Simulation summary

formula  case  functional  remark  result
pristine (001) facet of m-HfO2  C atom (in C4H10AlO; bonded to 3 H and Al) of reacted AlMe2(OiPr) (split into C4H10AlO (on Hf and O) and CH3 (on Hf)), surface concentration Γ = 0.95 nm⁻²  r2SCAN ΔSCF on r2SCAN+rVV10 geometries  its lab check passed, but had no case like this; the surface is metastable, as it has a lower form; other products may be lower  C 1s binding energy (referenced to the vacuum level of the adsorbate-free surface, calibrated to one measured line) 288.99 eV
bare Cu(110)  C atom (in C6H5CoO; bonded to H, 2 C and Co, and to Cu of the surface; one of 2 alike) of the adsorbed product of the step CoCp(CO)2 → Co(C5H5)(CO)* + CO*, coverage 0.93 per nm²  PBEsol ΔSCF on r2SCAN+rVV10 geometries  its lab check passed, but had no case like this; the product may have lower forms  C 1s binding energy (referenced to the Fermi level, calibrated to one measured line) 284.71 eV
α-cristobalite SiO2(101) with 4.9 single silanols per nm²  C atom (in C8H17N2Ni; bonded to 3 H and C; 1.1 Å above the adsorbate-free surface's top heavy atom) of the adsorbed product of the step O-H* + Ni(iPr-amd)2 → O-Ni(iPr-amd)* + HiPr-amd (iPr-amd = N,N'-diisopropylacetamidinato), coverage 0.61 per nm²  HSE06 ΔSCF on r2SCAN+rVV10 geometries  its lab check passed, but had no case like this; the product may have lower forms  C 1s binding energy (referenced to the vacuum level of the adsorbate-free surface, calibrated to one measured line) 289.88 eV
bare diamond(100), with symmetric dimers (2×1)  C atom (bonded to H, N and C) of intact adsorbed pyridine, coverage 0.99 per nm²  PBEsol ΔSCF on r2SCAN+rVV10 geometries  -  C 1s binding energy (referenced to the vacuum level of the adsorbate-free surface, calibrated to one measured line) 291.02 eV; C 1s binding energy shift relative to the substrate peak -0.04 eV
hydroxylated monoclinic ZrO2(-111) surface (4.5 bridging OH/nm²)  C atom (bonded to H, 2 C and Pt; one of 3 alike) of intact adsorbed Pt(MeCp)Me3, surface concentration Γ = 0.75 nm⁻²  PBEsol ΔSCF on r2SCAN+rVV10 geometries  its lab check passed, but had no case like this  C 1s binding energy (referenced to the vacuum level of the adsorbate-free surface, calibrated to one measured line) 289.45 eV
clean β-Si3N4(0001) surface  C atom (in C5MoO5; bonded to O and Mo, and to N of the surface; C-O 1.27 Å, C-Mo 2.06 Å, C-surface N 1.44 Å) of reacted Mo(CO)6 (split into C5MoO5 (on N and Si) and CO (on N and Si)), surface concentration Γ = 0.67 nm⁻²  HSE06 ΔSCF on r2SCAN+rVV10 geometries  its lab check passed, but had no case like this; the surface is metastable, as it has a lower form; other products may be lower; less sure, as electrons probably drifted into a level that the hole pulls down  C 1s binding energy (referenced to the vacuum level of the adsorbate-free surface, calibrated to one measured line) 293.00 eV
hydroxylated α-Al2O3(0001), with 15.3 bridging OH per nm²  C atom (in a molecule with no bond to the surface; bonded to 3 H and N; one of 6 alike) of intact adsorbed ZrCp(NMe2)3, coverage 0.73 per nm²  PBEsol ΔSCF on r2SCAN+rVV10 geometries  its lab check passed, but had no case like this  C 1s binding energy (referenced to the vacuum level of the adsorbate-free surface, calibrated to one measured line) 289.55 eV
bare Ir(111)  C atom (in C4H10AlO; bonded to 3 H and Al) of the adsorbed product of the step AlMe2(OiPr) → AlMe(OiPr)* + Me*, coverage 0.98 per nm²  r2SCAN ΔSCF on r2SCAN+rVV10 geometries  its lab check passed, but had no case like this; the product may have lower forms  C 1s binding energy (referenced to the Fermi level, calibrated to one measured line) 283.04 eV
clean Pt(111)  C atom (bonded to H, 2 C and Hf; one of 5 alike) of intact adsorbed HfCp(NMe2)3, surface concentration Γ = 0.94 nm⁻²  PBEsol ΔSCF on r2SCAN+rVV10 geometries  its lab check passed, but had no case like this; the hole is probably overscreened in this small cell; a charge-transfer final state, so the main line may lie higher  C 1s binding energy (referenced to the Fermi level, calibrated to one measured line) 285.14 eV
bare Co(0001)  C atom (bonded to 2 H, C and Ga; C-C 1.53 Å, C-Ga 2.05 Å; one of 2 alike) of intact adsorbed GaEt3, coverage 1.19 per nm²  r2SCAN ΔSCF on r2SCAN+rVV10 geometries  its lab check passed, but had no case like this; at best metastable, as a reacted form is lower  C 1s binding energy (referenced to the Fermi level, calibrated to one measured line) 283.13 eV
H-terminated Si0.5Ge0.5(100)-(2×1) (one H per dimer atom)  C atom (in C9H21O3Ti; bonded to H, O and 2 C; one of 3 alike) of the adsorbed product of the step Si-H* + Ti(OiPr)4 → Si-Ti(OiPr)3* + iPrOH, surface concentration Γ = 0.82 nm⁻²  r2SCAN ΔSCF on r2SCAN+rVV10 geometries  its lab check passed, but had no case like this; one random arrangement of the alloy; the product may have lower forms  C 1s binding energy (referenced to the vacuum level of the adsorbate-free surface, calibrated to one measured line) 291.35 eV
0.25 ML O(hcp)/Ru(0001)-(2×2)  C atom (in a molecule with no bond to the surface; bonded to 3 H and Si; C-Si 1.86 Å; one of 2 alike) of intact adsorbed SiMe3(OEt), surface concentration Γ = 0.99 nm⁻²  r2SCAN ΔSCF on r2SCAN+rVV10 geometries  its lab check passed, but had no case like this; the hole is probably overscreened in this small cell  C 1s binding energy (referenced to the Fermi level, calibrated to one measured line) 284.43 eV
clean TiN(100)  C atom (bonded to N and 4 Ti of the surface) of reacted CF (split into C (on N and Ti) and F (on Ti)), surface concentration Γ = 0.86 nm⁻²  RPBE ΔSCF on r2SCAN+rVV10 geometries  its lab check passed, but had no case like this; other products may be lower  C 1s binding energy (referenced to the Fermi level, calibrated to one measured line) 283.29 eV
clean NiSi(010) (Pnma setting, b the shortest axis)  C atom (bonded to 3 H and C) of intact adsorbed BuSH, surface concentration Γ = 0.89 nm⁻²  RPBE ΔSCF on r2SCAN+rVV10 geometries  its lab check passed, but had no case like this; the thin slab distorts; the surface is metastable, as it has a lower form; at best metastable, as a reacted form is lower; the hole is probably overscreened in this small cell  C 1s binding energy (referenced to the Fermi level, calibrated to one measured line) 284.80 eV
clean Pd(111)  C atom (in C2H5Zn; bonded to 3 H and C) of the adsorbed product of the step ZnEt2 → ZnEt* + Et*, surface concentration Γ = 0.95 nm⁻²  RPBE ΔSCF on r2SCAN+rVV10 geometries  its lab check passed, but had no case like this; the product may have lower forms  C 1s binding energy (referenced to the Fermi level, calibrated to one measured line) 283.98 eV
SnO2(110) (rutile), hydroxylated, with 4.7 terminal OH/nm² and 4.7 bridging OH/nm²  C atom (in C2H6GaO; bonded to 2 H, C and Ga) of the adsorbed product of the step O-GaEt2* + H2O → O-GaEt(OH)* + C2H6 (earlier: GaEt3 binds at O-H and loses Et as C2H6), surface concentration Γ = 0.78 nm⁻²  r2SCAN ΔSCF on r2SCAN+rVV10 geometries  its lab check passed, but had no case like this; the product may have lower forms  C 1s binding energy (referenced to the vacuum level of the adsorbate-free surface, calibrated to one measured line) 289.28 eV